Cu on Ti's site in rutile TiO2 [P42/mnm] (net spin 2 μB at charge -1 and 1 μB at charge -2) was studied in DD-r2SCAN (remark: depends on the cell's size; such values missed their lab check), where its energy released on relaxing charge state -1 from the equilibrium geometry of charge state -2 to its own equals 0.81 eV, its dimensionless Huang–Rhys coupling constant S for the defect relaxing in charge state -1 from its charge -2 geometry equals 25, its energy of the effective phonon mode at charge -1, 1D configuration coordinate for the -1/-2 transition equals 25 meV, its energy released on relaxing charge state -2 from the equilibrium geometry of charge state -1 to its own equals 0.81 eV, its dimensionless Huang–Rhys coupling constant S for the defect relaxing in charge state -2 from its charge -1 geometry equals 24 and its energy of the effective phonon mode at charge -2, 1D configuration coordinate for the -1/-2 transition equals 25 meV.
Within r²SCAN, diffusion of the interstitial Cu along the Σ13 (31-40) twin boundary in WC-type TaN (remark: not checked against measurements) is found to have a diffusion barrier along [0001] of 2.30 eV and a diffusion barrier along [5-720] of 8.11 eV.
An H atom (neighbours Zn at 1.62 Å (which has 3 O), In at 1.94 Å (5 O); nearest O at 2.62 and 2.68 Å) at an O vacancy holding one H (charge -1; as H on metal; the missing O was bonded to 3 In and 1 Zn; nearest metals In at 2.1 Å, Zn at 2.3 Å, In at 2.4 Å, In at 2.4 Å and In at 3.1 Å) in amorphous In-Ga-Zn oxide (In:Ga:Zn = 1:3:6) was studied in HSE06 on r2SCAN geometries (remark: such values missed their lab check, which had only other elements; a learned potential made the glass; it may ionize in a larger cell; metals trap two of the electrons, and in HSE06 such forms are almost never as stable as charge +1), where its ²H quadrupolar coupling constant (C_Q) equals 0.064 MHz and its asymmetry parameter η of the electric field gradient tensor equals 0.31.
an O vacancy near the interface of ZrO2/SiO2 on Si(001) (4.7 Å into the amorphous ZrO2 from interface 3, the second interface of SiO2 with ZrO2, at a site bonded to 3 Zr) was studied in TASK (remark: one site in one model; one charge is only metastable; the glass itself may hold the carrier; the defect moves or rebonds away from this site; not converged with the cell's size; a lower structure may be missing; the same calculation in HSE06 missed its lab check), where its +2/-1 trap level above the silicon valence band edge equals 1.16 eV.
Nb diffusion in bulk fcc Ir was studied in PBEsol (remark: the same calculation in r2SCAN missed its lab check), where its relative stability of substitutional Nb (energy above the lowest-energy Nb state there) equals 0.00 eV and its excess energy of the Nb_Ir–V_Ir defect complex over the most favorable Nb state there equals 1.79 eV.
Within PBEsol at r2SCAN's lattice, a Cl atom occupying an O lattice site in bixbyite In2O3 [#206] (C1 geometry, q = +1) is found to have an interatomic distance d_Cl–In from the defect Cl, averaged over 2 adjacent In atoms of 2.445 Å.
Within PBEsol, ruthenium atoms randomly occupying hafnium lattice sites in HfN [#225] (6% of Hf sites, equivalent to 2.9 per 100 total lattice sites) (remark: many defects may have changed form on relaxing) is found to have a Fermi-level DOS per atom of 0.30 states/(eV atom).
Hg on Ga's site in wurtzite GaN [P63mc] (charge +1, spin 1, about Cs symmetry, nucleus: Ga with 4 N at 1.93 to 1.97 Å, 1.97 Å from the atom with the most spin) was studied in PBEsol on HSE06 geometries (remark: the isotropic part lacks core polarization), where its A_iso(⁶⁹Ga) equals -24.3 MHz and its axial hyperfine coupling constant b of ⁶⁹Ga (with A∥ = a + 2b) equals 1.16 MHz.
An In atom (neighbours O at 2.07, 2.11, 2.12, 2.14 and 2.53 Å; nearest metal Ga at 3.05 Å; 4.14 Å from the defect) at an O vacancy with one H 2.1 Å away (charge 0; as H on metal; the missing O was bonded to 1 In, 1 Ga and 2 Zn; the metals nearest to the vacant site are Zn at 1.6 Å, Zn at 1.9 Å, In at 2.2 Å, Ga at 3.0 Å and Ga at 3.5 Å) in non-crystalline In–Ga–Zn oxide with [In]:[Ga]:[Zn] = 1:1:2 was studied in HSE06 on r2SCAN geometries (remark: a learned potential made the glass; it may ionize in a larger cell; this form is never the stable one in HSE06), where its atomic s spin population ρs in the PAW sphere equals 0.003 electrons, its np↑ − np↓ within the atomic PAW sphere equals 0.001 electrons and its d component of the site-projected spin magnetisation (PAW sphere) equals 0.000 electrons.
Within r2SCAN+rVV10, a shorted capacitor of polar (Pca21) Hf0.5Zr0.5O2 (111) between Pt(111) electrodes (6 cation planes thick, ordered alloy, fcc Pt strained to fit the film, abrupt single-domain model, polarization counted from cubic fluorite, with 1 O removed for each outermost cation at its top interface, polarized toward the top interface, at the interface that the polarization points away from) (remark: not checked against measurements; an electrode reconstructed; the film became polar in the plane at an interface) is found to have an areal density of contacts between hafnium in the film and platinum in the electrode of 13.3 per nm², a d_min(Hf_film–Pt_electrode) of 3.03 Å and an average Hf(film)–Pt(electrode) contact distance of 3.44 Å.
(001)-oriented polar orthorhombic HfO2 (space group Pca2_1) between short-circuited (110)-oriented molybdenum electrodes (8 cation planes thick, bcc Mo strained to fit the film, abrupt single-domain model, polarization counted from cubic fluorite, with 1 O added for each outermost cation at its top interface, polarized toward the top interface) was studied in PBEsol on r2SCAN+rVV10 geometries (remark: the same calculation in HSE06 missed its lab check), where its electron barrier height for polarization directed away from the interface equals 1.60 eV, its conduction-band offset from the electrode Fermi level (P toward the interface) equals 1.64 eV, its φBp at the interface where P points from the electrode into the film equals 2.77 eV and its Schottky barrier for holes ΦBp (P toward the contact) equals 2.73 eV.
An O atom (bonded to 1 In and 2 Ga; 2.85 Å from the defect) at an O vacancy (charge +2; the missing O was bonded to 1 In and 2 Ga; nearest metals Ga at 2.6 Å, In at 2.7 Å, In at 2.9 Å, Ga at 2.9 Å and Ga at 3.5 Å) in amorphous In-Ga mixed oxide with a molar In-to-Ga ratio of 2:1 was studied in r²SCAN (remark: not checked against measurements; a learned potential made the glass; includes a lasting rearrangement of the glass; without the cell's charged background, about 0.2 eV higher per unit of positive charge; with the core hole its sign may differ), where its initial-state O 1s core-level shift (CLS) from the mean O binding energy in the defect-free film equals 0.55 eV and its O 1s BE shift (initial state only, same atom, defective minus pristine) equals 0.00 eV.
A Zn atom (bonded to 3 O; to 4 O without the defect; 1.62 Å from the defect) at an O vacancy (charge 0; the missing O was bonded to 1 Ga and 2 Zn; nearest metals Ga at 1.5 Å, Zn at 1.6 Å, Zn at 1.8 Å, Zn at 2.9 Å and Zn at 3.8 Å) in amorphous Ga-Zn mixed oxide with a molar Ga-to-Zn ratio of 1:1 was studied in r²SCAN (remark: not checked against measurements; a learned potential made the glass; with the core hole its sign may differ), where its initial-state Zn 1s core-level shift (CLS) from the mean Zn binding energy in the defect-free film equals 0.34 eV and its Zn 1s BE shift (initial state only, same atom, defective minus pristine) equals 1.14 eV.
The band of the wag of H bonded to Ge and Si (mixed with the torsion of GeH2 bonded to Ge; one mode per cell) at the reacting site after the step Ge2H6(g) → Ge2H5* + H* (at neighbouring atoms of two dimers in one row (bare Si and bare Ge)) on clean Si(001)-2×1 (2.4 nm² cell) was studied in r2SCAN+rVV10 (remark: not checked against measurements; the product may have lower forms), where its integrated IR absorption intensity per cell, polarised along the surface normal equals 0.0 km/mol.
wz-ZnS with a cation-site Cd concentration of 4.17% (single-domain, fully relaxed Zn46Cd2S48 supercell, one special quasi-random structure) was studied in LDA (remark: not checked against measurements), where its piezoelectric strain coefficient d33 equals 2.2 pm/V, its piezoelectric strain coefficient d31 equals -1.4 pm/V, its piezoelectric strain coefficient d15 equals -3.9 pm/V and its d33,f of a substrate-clamped film along the c axis equals 1.29 pm/V.
Within r²SCAN, Ti on a Ru site at the Σ7 (321)[-111] symmetric tilt grain boundary of CsCl-structured RuAl (Ru substitutional site, 2.7 Å off the boundary plane, 1 solute/1.00 nm²) (remark: not checked against measurements) is found to have an energy change on moving the solute from a substitutional site in bulk RuAl to the segregation site of -0.32 eV.
The reaction Zr* + 4 F* + 2 H2(g) → Zr vacancy + ZrH2F2(g) + 2 HF(g) at a top Zr atom (originally bonded to 6 F) on amorphous ZrF4 (1.39 nm² cell) was studied in ωB97M-V//r2SCAN+rVV10 (remark: r2SCAN+rVV10 missed its lab check on which materials etch; one site of one small amorphous model), where its ΔE_overall per atom removed equals 7.34 eV.
(Sr, Hf) co-substituted perovskite BaTiO3 (1 Sr on Ba sites and 1 Hf on Ti sites per 8 formula units) (single SQS realization in space group R3m, no external stress, a ≤ b ≤ c in the pseudocubic frame) was studied in PBEsol (remark: not checked against measurements), where its a-axis length equals 4.004 Å, its cell parameter along the b axis equals 4.004 Å, its c lattice parameter equals 4.004 Å, its unit-cell volume per formula unit (V/Z) equals 64.20 Å^3, its average bond angle at anions shared by neighboring octahedra equals 173.0 degrees and its maximum deviation from 90° of the angles between lattice vectors equals 0.2 degrees.
Within DD-PBE0 on HSE06 geometries, the Ta-H pair (Ta_Hf–H_i) in HfO2 [#29] (charge -3, spin 1/2, about C1 symmetry, nucleus: Hf with 7 O at 2.06 to 2.19 Å, 3.48 Å from the atom with the most spin) (remark: the electron may be partly the host's own) is found to have a Voronoi atomic spin population ρ of 0.006 electrons.
Within harmonic transition-state theory on optB88-vdW//rev-vdW-DF2, the reaction Al(CH3)2Cl* → Al(CH3)Cl* + CH3* on Al-terminated Al3Ti(110) precovered with 17.1 Al per nm² (1.4 nm² cell) (remark: the same calculation in rev-vdW-DF2 missed its lab check on clean surfaces' barriers; the barrier may be too high, as the path starts above the reactants' lowest state; may be too fast, as any rise to the separated fragments isn't counted) is found to have a log10 of the forward rate constant in s⁻¹ at 200 °C of 7.2, a log10 of the forward rate constant in s⁻¹ at 300 °C of 8.1, a log10 of the forward rate constant in s⁻¹ at 400 °C of 8.7 and a log₁₀ of the surface reaction probability per collision from the gas phase at 300 °C of -0.4.
Within ωB97M-V/SMD//B3LYP-D4, the H3PO4-assisted hydrolysis of the Si–Si bond in the silicon cluster model Si(SiH3)3-SiH3 in aqueous solution (microsolvated by 3 extra waters, 1 mol/L etchant, associative route) (remark: this method missed its lab check; in ωB97M-V/SMD it lies below a neighboring minimum, so is no barrier from that side) is found to have a Gibbs activation energy ΔG‡ of TS1 measured from the separate reactants (2 H transfers with formation of the Si-O bond, 25 °C) of 150.7 kJ mol⁻¹ and a relative free energy of TS3 (2 H transfers, 25 °C, isolated reactants = 0) of 158.4 kJ mol⁻¹.
the reaction Ru(cymene)(tmm)* + O* → Ru(cyclo[C(CH(CH3)2)CHCHC(CH2)CHCH])(tmm)* + OH* on Ru(0001) (cymene: p-cymene, tmm: trimethylenemethane) was studied in harmonic transition-state theory on RPBE//rev-vdW-DF2 (remark: an adsorbate's ring lies on the surface, and has nearly left its metal), where its log10 of the reverse rate coefficient in s⁻¹ per surface site at 300 °C, for unit coverages of the reacting species equals -14.2.
the loss of one N atom from adsorbed CH3N to the Pt(111) surface, leaving CH3* and N* was studied in r2SCAN+rVV10//rev-vdW-DF2 (remark: not checked against measurements), where its surface reaction energy ΔE, each adsorbate in its own cell equals 0.33 eV.
the reaction CH3C(C)CH* → CH3CC* + CH* on Al/Cu-terminated θ-CuAl2(101) was studied in harmonic transition-state theory on RPBE//rev-vdW-DF2, where its log10 of the forward rate constant in s⁻¹ at 200 °C equals -4.2, its log10 of the forward rate constant in s⁻¹ at 300 °C equals -1.2, its log10 of the forward rate constant in s⁻¹ at 400 °C equals 0.9 and its log10 of the reverse rate coefficient in s⁻¹ per surface site at 300 °C, for unit coverages of the reacting species equals 8.1.
The As-O pair (As_Ga–O_As) in zinc-blende GaAs (charge -1, atom: Ga with 1 O at 1.89 Å and 3 As at 2.44 to 2.56 Å, 1.9 Å from the defect) was studied in r2SCAN ΔSCF (remark: such values missed their lab check, which had only other elements; one k-point can split like atoms by about 0.3 eV), where its Ga 2p initial-state CLS vs. defect-free bulk equals -0.35 eV and its core-hole screening component of the gallium 2p XPS chemical shift vs. the defect-free crystal equals 0.20 eV.
an adsorbed Ni monomer on Cu(100) stretched biaxially by 3% was studied in r2SCAN+rVV10, where its minimum adatom–Cu distance at the TS of the lowest-barrier hop equals 2.27 Å, its adatom height at the transition state of the easiest hop, relative to the clean surface's outermost atom equals 1.71 Å, its q_Bader(TS), lowest-barrier hop equals 0.06 e and its magnitude of the adatom's Hirshfeld spin moment at the transition state of the lowest-barrier hop equals 1.09 μ_B.
Within rev-vdW-DF2//r2SCAN+rVV10, the ligand transfer Cl* + HBr → Br* + HCl, which hands Br to a top Cu atom (originally bonded to 3 Cl) on (110) CuCl (1.60 nm² supercell) (remark: r2SCAN+rVV10 missed its lab check on barriers; a lower path may exist; the whole slab distorted, so it may not be the real surface) is found to have an activation barrier relative to the adsorbed state of 0.30 eV, a transition state energy with respect to the separated reactants of 0.02 eV, a reverse barrier from the adsorbed products of 0.53 eV and an effective barrier including desorption, defined as the largest rise from any state to a later state of 0.30 eV.
Ti on Si's site next to interstitial O in 4H-SiC [P63mc] (4H polytype, charge 0, on the C site with 4 Si at 1.88 to 1.90 Å and the Si site with 4 C at 1.88 to 1.89 Å) was studied in r²SCAN (remark: such values missed their lab check), where its ΔEB(C 1s) w.r.t. perfect bulk (initial-state approx., 1 atom, 1.5 Å from defect center) equals 0.63 eV, its initial-state C 1s core-level binding-energy shift relative to the perfect crystal, averaged over 2 atoms 2.3 Å from the defect center equals -0.39 eV, its ΔEB(Si 2p) w.r.t. perfect bulk (initial-state approx., 1 atom, 2.5 Å from defect center) equals 0.30 eV, its ΔEB(C 1s) w.r.t. perfect bulk (initial-state approx., 1 atom, 2.7 Å from defect center) equals -0.19 eV, its ΔEB(C 1s) w.r.t. perfect bulk (initial-state approx., 1 atom, 2.8 Å from defect center) equals -0.53 eV and its initial-state Si 2p core-level binding-energy shift relative to the perfect crystal, averaged over 2 atoms 2.8 Å from the defect center equals -0.29 eV.
A Hg atom occupying an Al lattice site in corundum (Al2O3) (q = +2, S = 1/2, approximately C1 symmetry) was studied in r2SCAN on HSE06 geometries, where its net unpaired spin on all aluminum atoms combined equals -0.01 electrons, its net unpaired spin on all mercury atoms combined equals 0.18 electrons and its net unpaired spin on all oxygen atoms combined equals 0.83 electrons.
the HO2⁻-mediated cleavage of the Si-N bond of the silicon nitride cluster model Si(NH2)(OH)2-N(SiH3)2 in water, the O-O bond of HO2⁻ staying intact (microsolvated by 3 extra waters, 1 mol/L etchant, associative route) was studied in PBE0-D3(BJ)/SMD//B3LYP-D4 (remark: this method missed its lab check; the change with temperature is unreliable; ωB97M-V's Si-N barriers are far below those from measured etch rates), where its lg(k/s⁻¹) per bond from Eyring theory at 80 °C and c(etchant) = 1 mol/L equals 2.7.
Within r2SCAN with half a core hole, the O atom (of those within 4 Å) whose 1s level changes most at an O vacancy (charge +2) in amorphous In-Zn mixed oxide with a molar In-to-Zn ratio of 2:1 (remark: such values missed their lab check; a learned potential made the glass; some sites aren't minima in HSE06; some sites include a lasting rearrangement of the glass) is found to have a mean O K-edge NEXAFS onset of the 4 sites having 3 In as bonded neighbours (threshold of 0.25 Mb, spectra broadened by 1 eV and calibrated to the experimental peak of ZnO) of 530.95 eV, an O K-edge absorption onset averaged over the 9 sites bonded to 3 In and 1 Zn (0.25 Mb threshold, 1 eV broadening, calibrated to the measured ZnO peak) of 531.11 eV, a mean O K-edge NEXAFS onset of the 12 sites having 4 In as bonded neighbours (threshold of 0.25 Mb, spectra broadened by 1 eV and calibrated to the experimental peak of ZnO) of 531.01 eV, a center of gravity of the O K-edge absorption from 528 to 548 eV (mean of 35 sites, 1 eV broadening, energy scale calibrated to the measured ZnO peak) of 538.27 eV, a lowest of 35 site-resolved oxygen K-edge absorption centroids (taken from 528 to 548 eV, spectra broadened by 1 eV and calibrated to the experimental ZnO peak) of 537.75 eV and an O K-edge XANES centroid energy (max. of 35 sites, range 528–548 eV, broadening 1 eV, calibrated to the expt. ZnO peak) of 538.68 eV.
Within r2SCAN-D4//ωB97X-D3(BJ), SiCl(CH3)3 + PH3 → CH3SiCl(CH3)PH2 + CH4 (gas-phase protonolysis) (remark: the same calculation in ωB97M-V missed its lab check on activation energies) is found to have an enthalpy of activation at 298 K (singlet pathway, from separated reactants) of 249.7 kJ mol⁻¹.